Calculated properties

GaAl2MoTe6 [P1] | r²SCAN+rVV10 | magnetic moment per atom: 0.00 μB per atom
hexagonal V2MoS6 [P6_3/mcm] | r²SCAN+rVV10 | volume per atom: 17.4 Å³ per atom
BaTcO3 [Pm-3m], (110) surface | r2SCAN | specific surface energy: 1.50 J m-2
orthorhombic FeNiSi [Pnma] | r2SCAN | volumetric mass density: 6.93 g cm⁻³ | E_compound − E_competing phases: 32 meV atom⁻¹ | cohesive energy: 5.02 eV per atom | total DOS at the Fermi energy: 0.33 per eV per atom
CaFeO2 [P-421m] | PBEsol+DMFT at 600 K, paramagnetic | maximum root-mean-square z component of the instantaneous local moment in DMFT: 3.84 Bohr magnetons | largest dynamically screened local magnetic moment along a single axis in the paramagnetic phase (DMFT): 3.80 Bohr magnetons | PM-phase electronic gap within DMFT: 2.1 eV
orthorhombic CoNi2 [Pnma] | r2SCAN | magnetic moment per atom: 1.13 μB per atom
tetragonal Ni5Pd30B4 [I4/m] | PBEsol | shear modulus of elasticity: 57 GPa | Young modulus: 156 GPa
(107)-oriented tetragonal Ni4Pd surface [I4/mmm] | r²SCAN+rVV10 | work function: 4.79 eV